Simulation summary

w-AlN, N_i-Ge_Al associate, charge +1, spin 1/2, about Cs symmetry, nucleus: Al with 5 N at 1.91 to 2.22 Å, 3.22 Å from the atom with the most spin
functional: r2SCAN on HSE06 geometries
remark: the isotropic part lacks core polarization
isotropic ²⁷Al hyperfine coupling a: -6.02 MHz
axial ²⁷Al hyperfine coupling b (A∥ = a + 2b): 0.25 MHz

sapphire (Al2O3), Ca_Al-C_Al associate, charge -3, spin 1/2, about C1 symmetry, nucleus: Al with 6 O at 1.81 to 2.04 Å, 2.78 Å from the atom with the most spin
functional: PBEsol on HSE06 geometries
remark: the isotropic part lacks core polarization
isotropic ²⁷Al hyperfine coupling a: 49.4 MHz
axial ²⁷Al hyperfine coupling b (A∥ = a + 2b): 3.16 MHz